compound  case  functional  remark  result
chlorine-terminated Si(001)-2×1 surface  reaction H(g) + Cl* → HCl(g) (abstraction by a radical) at a surface Si atom, 2.36 nm² cell  HSE06-D3(BJ)//r2SCAN+rVV10 with a ωB97M-V cluster correction  r2SCAN+rVV10 missed its lab check on barriers  Ea from the adsorbed state 0.52 eV; transition state energy with respect to the isolated reactants 0.53 eV; barrier for the back reaction of the adsorbed products 1.01 eV; overall energy barrier including desorption (largest rise from any state to a later one) 0.53 eV
amorphous SiO2 with 4.1×10¹⁴ OH/cm²  reaction O-H* + HfCp2Cl2 → O-Hf(C5H5)2Cl* + HCl (HfCp2Cl2 = dichlorobis(cyclopentadienyl)hafnium), 1.45 nm² cell  ωB97M-V//r2SCAN+rVV10  r2SCAN+rVV10 missed its lab check on barriers; a lower path may exist; one patch of a glass that a learned potential made; the adsorbed and transition states count from slightly different forms of the surface; the slab has a lower form  activation barrier relative to the adsorbed state 0.96 eV
hydrogen-terminated Si(001)-2×1 surface  reaction H* + H* → H2(g) (recombinative desorption) at facing atoms of two dimer rows (Ge-H and Ge-H), 2.36 nm² cell  rev-vdW-DF2//r2SCAN+rVV10  r2SCAN+rVV10 missed its lab check on barriers; the path was followed in a higher electronic state  forward reaction barrier, Ea,fwd 1.75 eV; barrier for the back reaction of the adsorbed products 0.18 eV